According to HISS, Ag on Hf's site in HfZrO4 (Pc) (net spin 1 μB at charge -2 and 0 μB at charge -3) (remark: the host also self-traps holes; such values missed their lab check) has a vertical photoluminescence energy for hole capture at charge -3 of 2.16 eV and an E_opt (vertical), hole photoionization to the valence band from charge -2 of 4.57 eV. According to DD-r2SCAN, the W-vacancy pair (W_Hf–Va_O) in monoclinic HfO2 (O sublattice position coordinated by 4 Hf atoms, mean separation 2.20 Å, total spin magnetization 2 μB (charge state 0), 3 μB (charge state -1), metastable state of the -1 defect) (remark: the host also self-traps holes; such values missed their lab check) has a vertical photoluminescence energy for hole capture at charge -1 of 4.85 eV and an E_opt (vertical), hole photoionization to the valence band from charge 0 of 6.51 eV. According to HISS, a native B interstitial in cubic BN (spin magnetic moments of 1 and 0 μB in charge states +2 and +1, respectively) (remark: one charge is never the lowest (negative U); such values missed their lab check) has a vertical PL energy, conduction band electron captured by the defect at q = +2 of 2.10 eV, a vertical photoionisation energy for electron release from charge state +1 of 6.46 eV, a vertical photoluminescence energy for hole capture at charge +1 of 0.19 eV and an E_opt (vertical), hole photoionization to the valence band from charge +2 of 4.56 eV. At the r2SCAN level, the Al-vacancy pair (Al_Zn–Va_Ga) in ZnGaInO4 (#10) (ordered-cation model, N↑ − N↓ equivalent to 1 μB at q = -1 and 0 μB at q = -2) (remark: one charge is never the lowest (negative U); the same atoms are lower as another defect; such energies were too low in their lab check) shows a vertical PL energy, conduction band electron captured by the defect at q = -1 of 0.66 eV, a vertical photoionisation energy for electron release from charge state -2 of 1.53 eV, a vertical photoluminescence energy for hole capture at charge -2 of 0.26 eV and an E_opt (vertical), hole photoionization to the valence band from charge -1 of 1.13 eV. According to HISS, Zn on Ti's site in anatase TiO2 (I41/amd) (net spin 1 μB at charge +1 and 0 μB at charge 0) (remark: the same atoms are lower as another defect; such values missed their lab check) has a vertical PL energy, conduction band electron captured by the defect at q = +1 of 1.26 eV. At the r2SCAN level, interstitial W in alpha-Al2O3 (R-3c) (net spin 2 μB at charge +2 and 1 μB at charge +1) (remark: such energies were too low in their lab check) shows a vertical PL energy, conduction band electron captured by the defect at q = +2 of 1.35 eV, a vertical photoionisation energy for electron release from charge state +1 of 3.54 eV, a vertical photoluminescence energy for hole capture at charge +1 of 3.61 eV and an E_opt (vertical), hole photoionization to the valence band from charge +2 of 5.80 eV. According to HISS, vanadium (V, which isn't a vacancy) on Al's site in rhombohedral LaAlO3 (R-3c) (net spin 2 μB at charge 0 and 3 μB at charge -1) (remark: such values missed their lab check) has a vertical PL energy, conduction band electron captured by the defect at q = 0 of 0.25 eV, a vertical photoionisation energy for electron release from charge state -1 of 2.43 eV, a vertical photoluminescence energy for hole capture at charge -1 of 3.73 eV and an E_opt (vertical), hole photoionization to the valence band from charge 0 of 5.91 eV. According to HISS, antisite S on the Zn sublattice in sphalerite (ZnS) (spin magnetic moments of 1 and 0 μB in charge states +1 and 0, respectively) (remark: such values missed their lab check) has a vertical PL energy, conduction band electron captured by the defect at q = +1 of 2.37 eV, a vertical photoionisation energy for electron release from charge state 0 of 3.65 eV, a vertical photoluminescence energy for hole capture at charge 0 of 0.27 eV and an E_opt (vertical), hole photoionization to the valence band from charge +1 of 1.55 eV. At the DD-r2SCAN level, an Ag-on-Zr substitution in monoclinic ZrO2 (#14) (spin magnetic moments of 1 and 0 μB in charge states -2 and -3, respectively) (remark: such values missed their lab check) shows a vertical PL energy, conduction band electron captured by the defect at q = -2 of 1.56 eV and a vertical photoionisation energy for electron release from charge state -3 of 3.97 eV. According to r2SCAN, the vacancy-F pair (Va_Ga–F_i) in GaN (spin magnetic moments of 1 and 2 μB in charge states +1 and 0, respectively) (remark: the spin is unsure; may be a broken-symmetry spin state; the same atoms are lower as another defect; such energies were too low in their lab check) has a vertical PL energy, conduction band electron captured by the defect at q = +1 of 1.54 eV, a vertical photoionisation energy for electron release from charge state 0 of 2.22 eV, a vertical photoluminescence energy for hole capture at charge 0 of 0.15 eV and an E_opt (vertical), hole photoionization to the valence band from charge +1 of 0.83 eV. At the HSE06 level, the C-Fe pair (C_Si–Fe_i) in Si (spin magnetic moments of 3 and 2 μB in charge states +1 and 0, respectively, metastable in charge state 0) (remark: the pair isn't bound at some charges; such energies were too low in their lab check) shows a vertical PL energy, conduction band electron captured by the defect at q = +1 of 0.06 eV, a vertical photoionisation energy for electron release from charge state 0 of 0.22 eV, a vertical photoluminescence energy for hole capture at charge 0 of 0.92 eV and an E_opt (vertical), hole photoionization to the valence band from charge +1 of 1.08 eV. According to HISS, the Hf-F pair (Hf_Si–F_i) in low quartz (SiO2) (spin magnetic moments of 1 and 0 μB in charge states 0 and -1, respectively, metastable in charge state 0) (remark: such values missed their lab check) has a vertical PL energy, conduction band electron captured by the defect at q = 0 of 4.38 eV, a vertical photoionisation energy for electron release from charge state -1 of 8.40 eV, a vertical photoluminescence energy for hole capture at charge -1 of 0.57 eV and an E_opt (vertical), hole photoionization to the valence band from charge 0 of 4.59 eV. According to HISS, Al on Si's site next to interstitial H in β-Si3N4 (P63/m) (net spin 1 μB at charge -1 and 0 μB at charge -2) (remark: one charge is never the lowest (negative U); it has rearranged away from the named sites; the pair isn't bound at some charges; such values missed their lab check) has a vertical PL energy, conduction band electron captured by the defect at q = -1 of 1.10 eV, a vertical photoionisation energy for electron release from charge state -2 of 5.21 eV, a vertical photoluminescence energy for hole capture at charge -2 of 1.41 eV and an E_opt (vertical), hole photoionization to the valence band from charge -1 of 5.53 eV. According to HISS, a Ca-on-Sn substitution in rutile SnO2 (#136) (spin magnetic moments of 2 and 3 μB in charge states +2 and +1, respectively, metastable in charge state +2) (remark: may be a broken-symmetry spin state; the spin is unsure; such values missed their lab check) has a vertical PL energy, conduction band electron captured by the defect at q = +2 of 2.02 eV and an E_opt (vertical), hole photoionization to the valence band from charge +2 of 2.03 eV. At the HSE06 level, a substitutional Ir impurity in cubic diamond (C) (spin magnetic moments of 0 and 1 μB in charge states +1 and 0, respectively) (remark: such energies were too low in their lab check) shows a vertical PL energy, conduction band electron captured by the defect at q = +1 of 1.88 eV, a vertical photoionisation energy for electron release from charge state 0 of 2.49 eV, a vertical photoluminescence energy for hole capture at charge 0 of 2.80 eV and an E_opt (vertical), hole photoionization to the valence band from charge +1 of 3.41 eV. At the HISS level, the N-vacancy pair (N_O–Va_In) in cubic In2O3 (In site surrounded by 6 O atoms averaging 2.19 Å away, m_tot(q = +2) = 0 μB, m_tot(q = +1) = 1 μB) (remark: it has rearranged away from the named sites; one charge is never the lowest (negative U); the host also self-traps holes; such values missed their lab check) shows a vertical photoluminescence energy for hole capture at charge +1 of 1.15 eV. At the DD-r2SCAN level, a Re-on-Ga substitution in β-Ga2O3 (Ga site surrounded by 6 O atoms averaging 2.00 Å away, m_tot(q = +2) = 2 μB, m_tot(q = +1) = 3 μB) (remark: the host also self-traps holes; such values missed their lab check) shows a vertical photoluminescence energy for hole capture at charge +1 of 1.21 eV and an E_opt (vertical), hole photoionization to the valence band from charge +2 of 3.32 eV. According to DD-r2SCAN, Nb on Mg's site in MgO (Fm-3m) (net spin 1 μB at charge +2 and 2 μB at charge +1) (remark: such values missed their lab check) has a vertical PL energy, conduction band electron captured by the defect at q = +2 of 2.69 eV, a vertical photoionisation energy for electron release from charge state +1 of 5.40 eV, a vertical photoluminescence energy for hole capture at charge +1 of 3.22 eV and an E_opt (vertical), hole photoionization to the valence band from charge +2 of 5.94 eV. According to HISS, the Mg-Mg pair (Mg_Si–Mg_Si) in 4H-SiC (on two quasi-cubic Si lattice sites, total spin moment 2 μB in the -2 charge state and 1 μB in the -3 charge state) (remark: the spin is unsure; the pair isn't bound at some charges; such values missed their lab check) has a vertical PL energy, conduction band electron captured by the defect at q = -2 of 1.50 eV, a vertical photoionisation energy for electron release from charge state -3 of 2.43 eV, a vertical photoluminescence energy for hole capture at charge -3 of 1.25 eV and an E_opt (vertical), hole photoionization to the valence band from charge -2 of 2.18 eV. According to HSE06, Co on La's site in hexagonal La2O3 (P-3m1) (net spin 2 μB at charge -2 and 1 μB at charge -3) (remark: it has rearranged away from the named sites; a lower electronic state was found; the host also self-traps holes; such energies were too low in their lab check) has a vertical photoluminescence energy for hole capture at charge -3 of 3.84 eV. According to DD-r2SCAN, a Tc-on-Zn substitution in ZnO (spin magnetic moments of 2 and 1 μB in charge states +3 and +2, respectively) (remark: the spin is unsure; such values missed their lab check) has a vertical PL energy, conduction band electron captured by the defect at q = +3 of 0.70 eV, a vertical photoionisation energy for electron release from charge state +2 of 2.48 eV, a vertical photoluminescence energy for hole capture at charge +2 of 0.87 eV and an E_opt (vertical), hole photoionization to the valence band from charge +3 of 2.65 eV. At the DD-r2SCAN level, a Ni-on-Y substitution in cubic Y2O3 (Y sublattice position coordinated by 6 O atoms, mean separation 2.28 Å, total spin magnetization 2 μB (charge state -1), 1 μB (charge state -2), metastable state of the -1 defect) (remark: the host also self-traps holes; such values missed their lab check) shows a vertical photoluminescence energy for hole capture at charge -2 of 3.86 eV. At the HISS level, Sc on Al's site next to a vacancy of Al in wurtzite AlN (P63mc) (net spin 3 μB at charge 0 and 2 μB at charge -1) (remark: the spin is unsure; such values missed their lab check) shows a vertical PL energy, conduction band electron captured by the defect at q = 0 of 3.46 eV, a vertical photoionisation energy for electron release from charge state -1 of 5.16 eV, a vertical photoluminescence energy for hole capture at charge -1 of 1.46 eV and an E_opt (vertical), hole photoionization to the valence band from charge 0 of 3.16 eV. According to HISS, the Zn-vacancy pair (Zn_Ga–Va_Ga) in GaAs (spin magnetic moments of 1 and 0 μB in charge states -1 and -2, respectively) (remark: the same atoms are lower as another defect; the spin is unsure; the pair isn't bound at some charges; such values missed their lab check) has a vertical PL energy, conduction band electron captured by the defect at q = -1 of 0.68 eV, a vertical photoionisation energy for electron release from charge state -2 of 1.27 eV, a vertical photoluminescence energy for hole capture at charge -2 of 0.44 eV and an E_opt (vertical), hole photoionization to the valence band from charge -1 of 1.04 eV.